DFT results

otherwise clean Si(001)-2x1 strained in plane by +1.5%, reaction SiH2* → SiH* + H* (decomposition of an adsorbed fragment; the group's H moves to a surface Si atom that is bonded to its site) bridging neighbouring atoms of two dimers in one row (Si and Si), 2.44 nm² surface cell; r2SCAN+rVV10 (remark: a bare dimer is flat rather than buckled in some state; on this stretched face a flat dimer may be lower); zero-point energy correction to the activation energy -0.10 eV
a shorted capacitor of polar (Pca21) ZrO2 (001) between Mo(110) electrodes, 6 cation planes thick, bcc Mo strained to fit the film, abrupt single-domain model, polarization counted from cubic fluorite; RPBE on r2SCAN+rVV10 geometries (remark: not checked against measurements; the film is so thin that its interfaces distort its middle); out-of-plane electric field Ez inside the film (negative if antiparallel to P) -0.7 MV/cm
amorphous SiO₂ with 4.1 OH/nm², W(CO)6 adsorbed on a full inhibitor layer of (dimethylamino)trimethylsilane (bound by SiMe3(NMe2) + H* → SiC3H9* + C2H7N; 2.8 per nm²), surface cell area 1.45 nm², p = 10 Pa; transition-state theory on rev-vdW-DF2//r2SCAN+rVV10 (remark: not checked against measurements; one patch of a glass that a learned potential made; the slab has a lower form; with estimated vibrations); log10 θ_mol,eq (fractional, non-reactive) at 250 °C -9.1
gaseous CF3CHOH; ωB97M-V//ωB97X-D3(BJ) (remark: not checked against measurements); adiabatic EA with rearrangement of the anion 2.33 eV
anatase TiO2 with 1 In for Ti and 1 Cl for O in 8 formula units, lowest arrangement found, stress-free, space group Cm, the ideal anatase cell's axes a ≤ b, single domain at 0 K and fixed strain; DFT (PBEsol) (remark: the same calculation in r2SCAN+rVV10 missed its lab check; functionals give different forms of the anatase cell; functionals disagree on how polar it is; its symmetry isn't settled); secant permittivity along a between ±1 MV/cm 33.7; a-axis polarisation induced by a field of 1 MV/cm 2.90 μC cm⁻²; energy storage density (ESD) for a field of 1 MV/cm parallel to a 1.42 J/cm³
electron-induced dipolar dissociation (DD) of an isolated AlCl molecule into Al⁺ and Cl⁻; r2SCAN-D4//ωB97X-D3(BJ) (remark: not checked against measurements); thermochemical threshold Eth(0 K) 7.74 eV
a 3-atom Ru cluster on bare Ge(100), with buckled dimers (p(2×2)), lowest form found, including any reaction with the surface; r2SCAN+rVV10 (remark: this method missed its lab check; may include a change of the surface itself; an atom lies within the surface; it reacts with the surface, and a lower structure may well be missing); E/atom above the bulk metal 0.66 eV; cluster binding energy per atom with respect to atoms in vacuum (> 0 if bound) 6.01 eV
first saddle point along the path for aqueous-phase Si–N cleavage by HF₂⁻ in a SiH(OH)₂–NHSiH₃ cluster representing silicon nitride, 3 further explicit waters, etchant at 1 mol/L, associative path; at this point: Si-F forms; B3LYP-D4/C-PCM; interatomic distance r(Si-N) for the bond to the departing group 1.738 Å; imaginary-mode frequency νi (magnitude) 78 cm-1; incipient Si–F bond length 2.328 Å; ∠(incoming group···central atom–leaving group) 79 °
polar orthorhombic (Pca21) ZrO₂ with La on 6.25% of the cation sites and compensating vacancies on 1.56% of the O sites, film orientation (001), -1% biaxial strain, Zr₃₀La₂O₆₃ simulation cell, one quasi-random structure; r2SCAN meta-GGA (remark: not checked against measurements); lattice constant a 5.264 Å; b-axis lattice parameter 5.048 Å; cell length c 5.177 Å
(101̄1)-oriented TaSi₂ surface (P6₄22), outer planes as cut: Ta/TaSi/Si/Si at depths of 0.0/0.6/1.1/1.7 Å; optB88-vdW//rev-vdW-DF2 (remark: not checked against measurements); surface formation energy (at mid-range chemical potentials) 2.86 J/m2
amorphous InGaZnO₄ with a low mass density of 5.24 g cm⁻³, Zn atom (bonded to 4 O; 2.98 Å from the defect) at interstitial H (charge -1; as a hydroxyl; nearest metals Ga at 2.5 Å, Zn at 2.5 Å, In at 2.7 Å, Zn at 3.0 Å and In at 3.1 Å); r2SCAN meta-GGA (remark: not checked against measurements; a learned potential made the glass; it may ionize in a larger cell; metals trap two of the electrons, and in HSE06 such forms are almost never as stable as charge +1; includes a lasting rearrangement of the glass; without the cell's charged background, about 0.2 eV higher per unit of positive charge; with the core hole its sign may differ); initial-state chemical shift of the Zn 1s binding energy from its mean in the defect-free film -0.54 eV; initial-state chemical shift of the Zn 1s XPS binding energy from the same atom's defect-free value -0.40 eV
N on O's site with added H near the interface of amorphous Al2O3 on bixbyite In2O3(001), 7.2 Å into the bixbyite In2O3 from interface 1; HSE06 hybrid DFT (remark: one site in one model; a metastable level; the passivant doesn't stay bonded at the defect; this method missed its lab check); (+3/+2) charge-transition level measured from the valence-band top of bixbyite In₂O₃ 1.57 eV; (+2/+1) charge-transition level measured from the valence-band top of bixbyite In₂O₃ 1.21 eV; (+1/0) charge-transition level measured from the valence-band top of bixbyite In₂O₃ 0.88 eV
amorphous indium gallium zinc oxide with an atomic ratio of In:Ga:Zn = 2:3:1, H atom (neighbours Ga at 1.63 Å (which has 4 O), Ga at 2.00 Å (5 O); nearest O at 2.41 and 2.53 Å) at an O vacancy holding one H (charge 0; as H on metal; the missing O was bonded to 2 In and 2 Ga; nearest metals In at 1.7 Å, Zn at 1.8 Å, Ga at 2.2 Å, Ga at 3.2 Å and Ga at 3.6 Å); HSE06 on r2SCAN geometries (remark: not checked against measurements; a learned potential made the glass; it may ionize in a larger cell; this form is never the stable one in HSE06); ¹H a_iso 25.3 MHz; ¹H hyperfine interaction along the principal axis of weakest coupling 24.2 MHz; intermediate-magnitude principal value of the ¹H hyperfine tensor 24.6 MHz; principal value of A(¹H) with the largest magnitude 27.2 MHz
CoSi₂ (Fm3̄m), freestanding 0.75-nm-thick (110)-oriented thin film, 4-atomic-layer slab, ordered O adsorption on the top side at a coverage of 5 × 10¹⁴ atoms/cm², conduction along [001] at 300 K; PBEsol on rescaled r2SCAN geometries (remark: not checked against measurements); Sharvin conductance per width GSh/W at a Fermi-level offset of -0.2 eV 6.85 G₀/nm; Sharvin conductance per width GSh/W at a Fermi-level offset of -0.1 eV 6.12 G₀/nm; Sharvin conductance per width GSh/W at a Fermi-level offset of +0.1 eV 4.73 G₀/nm; Sharvin conductance per width GSh/W at a Fermi-level offset of +0.2 eV 4.65 G₀/nm
SiCl₂OCH(CH₃)₂ on Si-terminated C54-TiSi₂(111); rev-vdW-DF2; Bader charge on the adsorbate (net) -0.68 e; ΔΦ upon adsorption (1 adsorbate per 1.36 nm²) -0.22 eV; ω_max of the adsorbate (harmonic) 3028 cm-1
initially unpassivated aluminum (100) surface with fluorine adsorbed to an areal density of 6.3 atoms/nm², 1.27 nm² surface cell; r2SCAN+rVV10 (remark: a rebuilt layer, which a real surface needn't reach); broken backbonds per supercell 15
Al,Ga-codoped polar orthorhombic (Pca2_1) Hf₀.₅Zr₀.₅O₂ with Al on 3.12% and Ga on 3.12% of the cation sites and compensating vacancies on 1.56% of the O sites, zero stress, one Hf₁₅Zr₁₅AlGaO₆₃ special quasirandom structure (SQS); HSE06 hybrid DFT (remark: not checked against measurements); computed band gap Eg (counting any defect levels) 5.19 eV
Ni3Ti-type Pd₃Zr, crystal structure from r2SCAN; LAK + Boltzmann transport with a constant mean free path (remark: not checked against measurements); orbital magnetoresistance with the field perpendicular to the current (three-axis average, field × mean free path = 100 T nm) 0.78 %; orbital magnetoresistance with the field perpendicular to the current (three-axis average, field × mean free path = 1000 T nm) 30 %; longitudinal orbital magnetoresistance Δρ/ρ at Bℓ = 100 T nm, averaged over three axes 0.16 %; longitudinal orbital magnetoresistance Δρ/ρ at Bℓ = 1000 T nm, averaged over three axes 4.9 %
reaction of the H₂PO₄⁻ anion with Si(OSiH₃)F₂–OSiH₃ (model compound for SiO₂) that cleaves the Si–O linkage in water, 3 extra explicit H2O, [etchant] = 1 M, associative pathway; ωB97M-V/SMD//B3LYP-D4 (remark: this method missed its lab check); reactant complex (RC) electronic energy relative to infinitely separated reactants -44.2 kJ/mol; electronic energy of transition state 1 (silicon–oxygen bond formation) referenced to the infinitely separated reactants -43.8 kJ/mol; electronic energy of the first intermediate (adduct) relative to the separated reactants -67.6 kJ/mol; electronic energy of TS2 (Si–O bond formation) relative to separated reactants -39.9 kJ/mol; relative electronic energy of the second intermediate (adduct, separated reactants set to zero) -60.7 kJ/mol; E_elec(TS3, H transfer) − ΣE_elec(isolated reactants) -42.5 kJ/mol
Hf on Ta(100) in pseudomorphic registry; RPBE (remark: the same calculation in r2SCAN+rVV10 missed its lab check on wetting); layer 1 addition energy per atom, relative to the equilibrium bulk metal (negative: wets) -0.58 eV; per-atom energy of added monolayer 2 with the unstrained bulk metal as zero 0.30 eV; per-atom energy of added monolayer 3 with the unstrained bulk metal as zero 0.07 eV; difference in surface energy between the 1 ML-covered and clean substrate, film atoms referenced to the bulk metal -0.83 J/m2; adsorption energy per atom of the first monolayer, free-atom reference (positive = exothermic) 6.47 eV; overlayer-to-subsurface energy difference per atom, E_sub − E_surf, for the first ML capped by one substrate layer 1.11 eV
dissociative electron ionisation of an isolated IrOF molecule giving neutral IrF, O⁺ and 2 outgoing electrons; CCSD(T)//ωB97X-D3(BJ) (remark: not checked against measurements; some of this molecule's thresholds have a large triples correction; includes a large, rough spin-orbit shift); thermochemical threshold Eth(0 K) 19.63 eV
LuAlB4 (Cmmm), r2SCAN structure, axes c < a < b; r2SCAN with spin–orbit coupling + Boltzmann transport with a constant relaxation time (remark: the same calculation in r2SCAN missed its lab check on Hall coefficients for a constant mean free path; so anisotropic that a polycrystal's value can lie far from the mean); ordinary low-field Hall coefficient RH for B ∥ a at 295 K (negative for electrons) -0.932 ×10⁻¹⁰ m³/C; ordinary Hall coefficient for B ∥ b and ωcτ ≪ 1 at 295 K (RH < 0 for electrons) 2.65 ×10⁻¹⁰ m³/C; initial slope dρ_H/dB of the ordinary Hall resistivity at 295 K for B ∥ c (negative if electron-like) -6.05 ×10⁻¹⁰ m³/C; orientation-averaged normal Hall coefficient at 295 K (low field, negative for n-type conduction) -1.44 ×10⁻¹⁰ m³/C
aqueous-phase [Cu(HO₂)(H₂O)₄]+, square pyramidal, doublet, ligand bound by 1 O, protonated at O; ligand, in any protonation state: peroxide; ωB97M-V/SMD//B3LYP-D4 with no outer waters; Wiberg bond index between Cu and the ligand O atom 0.38; lowest Cu–OH2 Wiberg bond index 0.08; WBI_max(Cu–OH₂) 0.16
substrate-free film of 4 cation layers cut parallel to (0001) from a wurtzite-type AlN crystal (P63mc), (2×2) cell, OH⁻(ads) on the (+) face, H⁺(ads) on the (−) face, 3 of each per 33 Å²; r2SCAN+rVV10 (remark: not checked against measurements); average bond length d_avg of N coordinated to 3 metal atoms at the surface with negative polarization charge 1.81 Å; mean atoms-in-molecules (AIM) charge per N atom bonded to 3 cations at the negative (P−) polar face -2.36 e; mean metal–NH distance for NH bonded to 3 metal atoms at the negative polar face 1.90 Å; average Bader charge of NH coordinated to 3 cations on the negatively polarized surface -1.63 e
gas-phase reaction [GaF3]2 → 2 GaF3; a collision-limit estimate on ωB97M-V//PBE0-D3(BJ) (remark: not checked against measurements); log10(k∞,max/s⁻¹) at 200 °C -0.4; log10(k∞,max/s⁻¹) at 300 °C 2.8; log10(k∞,max/s⁻¹) at 400 °C 5.1
amorphous Ta₂O₅ with 4.7 OH/nm², reaction [C2H3O2]* + Ru(tmm)(CO)3 → [C2H3O2]Ru(tmm)(CO)2* + CO (Ru(tmm)(CO)3 = tricarbonyl(trimethylenemethane)ruthenium) at a full inhibitor layer of acetic acid (bound by AcOH + OH* → C2H3O2* + H2O; 3.9 per nm²), less one molecule per cell,, surface cell area 1.27 nm², p = 10 Pa; transition-state theory on r2SCAN+rVV10 (remark: not checked against measurements; one patch of a glass that a learned potential made; the slab has a lower form; with estimated vibrations); Arrhenius-form activation energy for release of the gaseous product from the surface at 250 °C 0.16 eV; log10 of the product desorption prefactor in s⁻¹ (250 °C) 14.3; log10 k in s⁻¹ for the product desorption step at 250 °C 12.8
gas-phase dissociation AlMe(OtBu) → AlMe + OtBu; B2GP-PLYP-D3(BJ)//ωB97X-D3(BJ) (remark: not checked against measurements); bond dissociation energy (BDE) at 0 K 3.54 eV
gaseous SeBr, name: selenium monobromide; binary-encounter-Bethe (BEB) theory on Hartree-Fock orbitals with an ωB97M-V threshold (remark: not checked against measurements); total electron-impact ionization cross section Q_ion(70 eV) 8.01 Å²; total electron-impact ionization cross section Q_ion(100 eV) 7.41 Å²; total electron-impact ionization cross section Q_ion(200 eV) 5.47 Å²; total electron-impact ionization cross section Q_ion(500 eV) 3.03 Å²; total electron-impact ionization cross section Q_ion(1000 eV) 1.79 Å²
isolated Br⁰–Ba⁰ atom pair, head-on impact, CM-frame energies, lowest electronic state obtained; scalar-relativistic PBE0 (remark: not checked against measurements); apsis of the collision at 1000 eV 0.690 Å; apsis of the collision at 3000 eV 0.485 Å
Ni₂Si (Pnma), V_Si–O complex, O coordinated by 1 Si and 4 Ni; PBEsol on rescaled r2SCAN geometries (remark: not checked against measurements); vacancy trapping energy of interstitial oxygen neglecting zero-point energy (positive when trapping is favorable) 0.72 eV; zero-point-corrected vacancy binding energy E_bind of interstitial O (ZPE from r2SCAN, positive when binding is favorable) 0.71 eV
CHCO adsorbed on Mo(111); rev-vdW-DF2; d(C_ads–Mo_surf), shortest 2.23 Å; d(O_ads–Mo_surf), shortest 2.02 Å; d(C–H) in the adsorbate 1.13 Å; adsorbate C–C bond length 1.48 Å; d(C–O) in the adsorbate 1.36 Å
gaseous TaF3(OH), name: trifluoro(hydroxo)tantalum; binary-encounter-Bethe (BEB) theory on Hartree-Fock orbitals with an ωB97M-V threshold (remark: not checked against measurements; Hartree-Fock's electronic state may differ from DFT's); electron-impact ionisation rate coefficient for Maxwellian electrons at kT = 2 eV 1.3e-16 m³/s; electron-impact ionisation rate coefficient for Maxwellian electrons at kT = 3 eV 9e-16 m³/s; electron-impact ionisation rate coefficient for Maxwellian electrons at kT = 5 eV 6e-15 m³/s; electron-impact ionisation rate coefficient for Maxwellian electrons at kT = 10 eV 3.8e-14 m³/s